formula  case  method  remark  result
clean monoclinic HfO2(001) slab  F atom (in ClF; bonded to Cl) of reacted ClF3 (split into ClF (on O) and 2 × F (on Hf)), coverage 0.95 × 10¹⁴ cm⁻²  r2SCAN ΔSCF on r2SCAN+rVV10 geometries  its lab check passed, but had no case like this; the surface is metastable, as it has a lower form; other products may be lower; less sure, as electrons probably drifted into a level that the hole pulls down  core-level F 1s binding energy (from the vacuum level of the adsorbate-free surface, calibrated to one measured line) 689.88 eV
HfO2/SiO2 on Si(001) (model 2)  added F atom (bonded to 1 Si at 1.59 Å; 0.7 Å into the amorphous SiO2 from the Si/SiO2 interface at the channel's lower face) at a Si dangling bond (backed by two Si and one O) with added F (charge 0; at the Si/SiO2 interface at the channel's lower face) in a stack  HSE06 ΔSCF  atoms' shifts narrowly missed their lab check; one small model of the interface  core-level F 1s binding energy (from the valence band maximum of Si, calibrated to one measured line) 685.19 eV
OH-terminated anatase TiO2(001) (4.7 terminal OH nm⁻²)  F atom (bonded to Hf, and to Ti of the surface; one of 3 alike) of intact adsorbed HfF4, coverage 0.78 × 10¹⁴ cm⁻²  r2SCAN ΔSCF on r2SCAN+rVV10 geometries  its lab check passed, but had no case like this; the real surface's full reconstruction is left out  core-level F 1s binding energy (from the vacuum level of the adsorbate-free surface, calibrated to one measured line) 690.40 eV
TiN(111) with a complete O monolayer at the would-be N positions and 1/3 ML of H bound to O  F atom (bonded to C; one of 2 alike) of intact adsorbed CF2, coverage 1.08 × 10¹⁴ cm⁻²  PBEsol ΔSCF on r2SCAN+rVV10 geometries  its lab check passed, but had no case like this; an idealized termination; at best metastable, as a reacted form is lower  core-level F 1s binding energy (from the Fermi level, calibrated to one measured line) 686.83 eV
AlN(0001) surface with three F atoms per four surface Al atoms  surface F atom (bonded to Al; level with the adsorbate-free surface's top heavy atom; one of 5 alike) beside intact adsorbed AlCl3, coverage 1.00 × 10¹⁴ cm⁻²  PBEsol ΔSCF on r2SCAN+rVV10 geometries  its lab check passed, but had no case like this; the slab has an unscreened polarization field; partly dissociated, with a bond stretched by over 18%; the slab's own field lowers the top's lines by roughly 0.55 eV against the substrate's; at best metastable, as a reacted form is lower; a bond of the surface opens  core-level F 1s binding energy (from the vacuum level of the adsorbate-free surface, calibrated to one measured line) 690.17 eV
bare Mo(110)  F atom (bonded to Ta, and to Mo of the surface; one of 3 alike) of intact adsorbed TaF5, coverage 0.89 per nm²  r2SCAN ΔSCF on r2SCAN+rVV10 geometries  its lab check passed, but had no case like this; partly dissociated, with a bond stretched by over 18%  core-level F 1s binding energy (from the Fermi level, calibrated to one measured line) 684.95 eV
clean β-Ga2O3(010) surface  F atom (bonded to 2 Ga of the surface) of reacted MoF6 (split into F4Mo (on Ga and O) and 2 × F (on Ga)), coverage 0.73 × 10¹⁴ cm⁻²  r2SCAN ΔSCF on r2SCAN+rVV10 geometries  its lab check passed, but had no case like this; the surface is metastable, as it has a lower form; other products may be lower  core-level F 1s binding energy (from the vacuum level of the adsorbate-free surface, calibrated to one measured line) 691.26 eV
Si(100)-(2×1), with one F on each dimer atom  surface F atom (bonded to Si of the adsorbate; 0.2 Å below the adsorbate-free surface's top heavy atom) beside reacted SiH3(NMe2) (split into C2H8FNSi (with F from the slab, with no bond to the surface) and H (on Si)), coverage 0.85 per nm²  HSE06 ΔSCF on r2SCAN+rVV10 geometries  its lab check passed, but had no case like this; other products may be lower  core-level F 1s binding energy (from the vacuum level of the adsorbate-free surface, calibrated to one measured line) 691.55 eV
a-SiO2-coated MoS2 monolayer  added F atom (bonded to 1 H at 1.02 Å; 0.9 Å into the amorphous SiO2 from the interface) at an S vacancy with added 2 F (charge 0; 0.8 Å into the monolayer MoS2 from the interface) in a stack  r2SCAN ΔSCF on HSE06+D3(BJ) geometries  atoms' shifts narrowly missed their lab check; one small model of the interface  core-level F 1s binding energy (from the valence band maximum of monolayer MoS2, calibrated to one measured line) 682.14 eV
bare (100) face of MgO  F atom (in C5HF6O2; bonded to C; one of 6 alike) of reacted hexafluoroacetylacetone (enol) (split into C5HF6O2 (on Mg) and H (on O)), coverage 0.71 × 10¹⁴ cm⁻²  r2SCAN ΔSCF on r2SCAN+rVV10 geometries  its lab check passed, but had no case like this; other products may be lower  core-level F 1s binding energy (from the vacuum level of the adsorbate-free surface, calibrated to one measured line) 693.02 eV
amorphous InGaZnO4 capped with amorphous SiO2  added F atom (bonded to 1 Si at 1.57 Å; 5.7 Å into the amorphous SiO2 from the interface) at an O vacancy with added F (charge +1; 5.7 Å into the amorphous SiO2 from the interface) in a stack  PBEsol ΔSCF on HSE06 geometries  atoms' shifts narrowly missed their lab check; one small model of the interface  core-level F 1s binding energy (from the valence band maximum of amorphous InGaZnO4, calibrated to one measured line) 684.93 eV